With HISS, we obtain for a substitutional Si impurity at the In site ($\mathrm{Si_{In}}$) (4-fold site) in In4 Mg1 S8 Sn1 (R3m) (1 in 8) a density of states within about 0.4 eV of the Fermi energy of 0.080 states/eV per atom.
Calculations on ordered InTe$_{0.5}$Se$_{0.5}$ (P$\bar{6}$m2) with SevenNet-0+D3(BJ) (machine-learned potential) yield a modulus of rigidity (Hill average) of 9.19 GPa, an E$_{VRH}$ of 24.85 GPa, an elastic modulus C$_{11}$ of 50.21 GPa, an elastic modulus C$_{12}$ of 24.42 GPa, an elastic modulus C$_{13}$ of 15.27 GPa and an elastic modulus C$_{33}$ of 43.50 GPa.
Calculations on the (100) surface of Cs1 Li2 Sb1 (Pmmn) (19.1 Å film) with PET-MAD-S 1.6 (machine-learned potential) yield a surface formation energy of 0.52 J m⁻².
With DFT (LDA), we obtain for the (001) surface of As5 Sc1 Y4 (I4/m) (8.5 Å film) (remark: doubtful: it includes the strain energy of another functional's geometry) a surface formation energy of 0.89 J m⁻².
With B3LYP, we obtain for a substitutional Pt impurity at the Al site ($\mathrm{Pt_{Al}}$) in Al2 Mg1 O4 (I4$_{1}$/amd) (1 in 8) (remark: doubtful) a calculated largest gap near E$_{F}$ of 2.336 eV.
Calculations on a substitutional Pb impurity at the Mo site ($\mathrm{Pb_{Mo}}$) in Mo1 N1 (P3m1) (1 in 18) with hybrid DFT (HSE06) yield a density of states within about 0.4 eV of the Fermi energy of 0.401 states/eV per atom.
Calculations on a neutral Fe-on-Ni antisite (site 4 of 4) in Fe4CoNi7 (P-1) (24-atom cell, from the pure elements) with DFT-PBEsol yield an energy of formation of 0.10 eV.
With BEEF-vdW, we obtain for Al7 Ni5 Pt2 (P2/m) a heat of formation of -0.73 eV atom⁻¹.